formula  symmetry  system  theory  work function φ [eV]
Nb₃MgBi₆O₁₈  P1  (001) surface, 2 O termination above 2 Bi  r2SCAN  5.27
L21 GaMnRu₂  -  (100) surface, 2 Ru termination above MnGa  r2SCAN  4.10
MoP  P-6m2  (10-10) surface, ending in P over Mo  r2SCAN  5.38
PrTe₂Se  Cmcm  (010) surface, 2 Te termination above Pr  r2SCAN+rVV10  4.91
Sc₆GeTe₅  C2/m  (010) surface, Te termination above Te and 2 Sc  r2SCAN  3.27
LaMgPdGe2  I-4m2  (101) surface, ending in half a plane of La over Pd  r2SCAN  2.69
Hg-1212 (HgCu₂CaBa₂O₆)  -  (001) surface, O termination above Ba  r2SCAN  3.01
Zr3TiN4  Pm-3m  (210) surface, ending in ZrTiN2 over Zr2N2  r2SCAN  2.75